[r2SCAN meta-GGA] InSbO4 (P2_1/c, no. 14): elastic constant C11 = 283 GPa, elastic constant C12 = 130 GPa, elastic constant C13 = 95.4 GPa, elastic constant C22 = 301 GPa, elastic constant C23 = 118 GPa, elastic constant C33 = 334 GPa
[r2SCAN meta-GGA] NdPS (Pnma, no. 62): elastic constant C44 = 39.9 GPa, elastic constant C55 = 39.3 GPa, elastic constant C66 = 44.8 GPa
[r²SCAN+rVV10] YAsTe (Pnma, no. 62): elastic constant C44 = 48.7 GPa, elastic constant C55 = 42.2 GPa, elastic constant C66 = 70.7 GPa
[r2SCAN meta-GGA] Y4Fe2Ga5 (P2/m): elastic constant C11 = 119 GPa, elastic constant C12 = 53.7 GPa, elastic constant C13 = 52.6 GPa, elastic constant C22 = 96.5 GPa, elastic constant C23 = 61.5 GPa, elastic constant C33 = 99.4 GPa